When HgCd₄O₅(001) (I4/m) (7.1 Å slab) is calculated with r²SCAN, the ⟨dNN⟩ is 2.342 Å, the slab thickness d between the centres of the outermost atoms is 4.910 Å and the minimum atomic pair distance r_min is 2.319 Å.
We ran r²SCAN on a neutral vacant Si site (VSi) (site 3 of 4) in SnSi₇Ge₈ (P4̄2m) (32 atoms/cell) and found that its avg. 1NN radial relaxation around the defect (+ outward, − inward) is -0.260 Å and its max. displacement of host atoms is 0.300 Å.
We ran HSE06 on Ag substituting for Cu in Cu2Ga2STe3 (C2) (1 in 8) and found that its calculated maximum bandgap in the neighbourhood of the Fermi energy is 1.397 eV and its calculated occupied-unoccupied gap is 1.397 eV.
When Al₂TeSe₄ (I4/m) is calculated with PBEsol, the volume is 25.1 Å³/atom.
When Ga4PBi2Sb (P-42m) is calculated with rSCAN, the heat of formation is -0.13 eV/atom.
We ran PBEsol on a neutral vacant Sb site (VSb) in a sheet of Al₃GaN₃Sb (32 atoms/cell) (remark: doubtful) and found that its density of electronic states g(E) within roughly 0.4 eV on either side of the Fermi level is 0.155 states/eV per atom.
We ran HSEsol on SrH₂S₂ (P3̄m1) and found that its electron effective mass m* is 0.62 m₀.
When Ni₈CoFeMn₁₀ (I4/m) is calculated with r²SCAN, the volume is 12.3 Å³/atom.
We ran r2SCAN+rVV10 on a two-dimensional crystal of NbZr₃S₈ (R3̄m) (2L) and found that its ⟨dNN⟩ is 2.516 Å, its z_max − z_min of the atomic positions is 8.972 Å and its average spacing between neighboring layers is 6.000 Å.
We ran r²SCAN on the (001) surface of CdGeO3 (C2/c) (7.9 Å film) and found that its ⟨dNN⟩ is 1.831 Å, its slab thickness d between the centres of the outermost atoms is 6.813 Å and its minimum atomic pair distance r_min is 1.696 Å.
We ran OFR2 on neutral antisite Mn on the Ir sublattice (MnIr) in Pt₂IrMn (P4/mmm) (32-atom cell, chemical potentials of the pure elements) (remark: doubtful: it includes the strain energy of another functional's geometry) and found that its defect formation energy is -0.45 eV.
When Sr substituting for Na in NaCrF6 (Fm-3m) (1 in 4) is calculated with r2SCAN+rVV10 (remark: doubtful: the run may have ended in a false, metastable or unconverged electronic or spin state), the density of electronic states g(E) within roughly 0.4 eV on either side of the Fermi level is 0.395 states/eV per atom.
When delafossite CuYO₂(101̄0) (R3̄m) (6.1 Å slab) is calculated with r²SCAN, the calculated VBM–CBM gap is 0.00 eV. In experiments on bulk CuYO2 (phase not stated), the optical gap is 3.5 eV.
We ran TPSS on a Zn-on-Al substitution (ZnAl) in AlAgBaH₆ (F4̄3m) (substitution level 1/4) and found that its density of electronic states g(E) within roughly 0.4 eV on either side of the Fermi level is 0.090 states/eV per atom.
We ran PBEsol on Mn₅FeGeGa (Amm2) and found that its volume is 11.4 Å³/atom.
We ran mTASK on In₂ZnMg₃ (P4/mmm) and found that its density of electronic states g(E) within roughly 0.2 eV on either side of the Fermi level is 0.295 states/eV per atom.
We ran HSE06 on Zn₄Cd₂MgS₇ (Cm) and found that its lattice constant a is 28.27 Å, its b is 3.938 Å and its lattice parameter c is 5.592 Å.
When the (010) surface of CoPt2Ni3 (Cm) (6.6 Å film) is calculated with HSE06, the density of electronic states g(E) within roughly 0.2 eV on either side of the Fermi level is 0.236 states/eV per atom and the maximum site-projected spin moment is 2.326 μB.
We ran PBEsol+DMFT on NiCo (Pmmn) and found that its largest lasting magnetic moment of any d shell in the paramagnetic regime is 1.119 μB and its maximum equal-time d-shell moment is 1.700 μB.
We ran mBEEF on AcCN₂F(010) (P2₁/m) (8.2 Å slab) and found that its electron affinity is 1.26 eV.
When Sc3PdNi2 (P4/mmm) is calculated with r²SCAN, the lattice constant a is 3.184 Å, the lattice parameter c is 9.669 Å, the mass density is 6.074 g/cm^3, the ⟨dNN⟩ is 2.747 Å and the minimum atomic pair distance r_min is 2.723 Å.
When PdZr₂H₂(100) (I4/mmm) (6.3 Å slab) is calculated with PET-MAD-S 1.6 (machine-learned potential), the surface energy is 1.75 J m⁻².
When a neutral vacant P site (VP) in Al₂InNP₂ (Imm2) (30 atoms/cell) is calculated with PBEsol (remark: doubtful: the moment doesn't fit the electron count, so bands are partly filled on this k-mesh), the net magnetic moment of the simulation cell (spin only) is 0.556 μB and the maximum site-projected spin moment is 0.051 μB.
We ran LDA on Ca2MgO3 (P-3m1) (remark: doubtful: it includes the strain energy of another functional's geometry) and found that its heat of formation is -3.30 eV/atom.
We ran LDA on AlGaSe₃(112̄0) (R3c) (12.9 Å slab) (remark: doubtful: the cells may differ in a second way, such as a distortion that only some of them made, so their differences needn't come from the stated change) and found that its calculated VBM–CBM gap is 0.96 eV.
We ran PET-OMat-S (machine-learned potential) on Al₄OsFe (Pmc2₁) and found that its volume is 13.7 Å³/atom.
When a sheet of ZrTeS4 (C2/m) (2 layers) is calculated with r2SCAN+D3(BJ) (remark: doubtful), the electron effective mass m* is 0.43 m₀.
When an In-on-Cd substitution (InCd) (site 1 of 2) in CdSbO₃ (R3) (substitution level 1/8) is calculated with PBEsol, the mean dopant-site bond length (CN = 6) is 2.181 Å and the relative change in volume per atom is -0.039 %.
We ran PET-OMat-S (machine-learned potential) on Al₂Ga₃N₃SbAs (Cm) and found that its heat of formation is -0.29 eV/atom.
We ran r²SCAN on a (110)-oriented film of WTa₂ (thickness ≈ 9 Å, indexed as {611} in the underlying cubic cell) and found that its density of electronic states g(E) within roughly 0.2 eV on either side of the Fermi level is 0.895 states/eV per atom.
We ran HISS+SOC on HgCd₄S₄Se(112̄0) (R3m) (6.2 Å slab) and found that its electron affinity is 3.84 eV.
When a neutral vacant As site (VAs) (site 1 of 3) in Ga₇As₅Sb₂ (Imm2) (28-atom cell, chemical potentials of the pure elements) is calculated with MS1 (remark: doubtful: it includes the strain energy of another functional's geometry), the defect formation energy is 3.08 eV.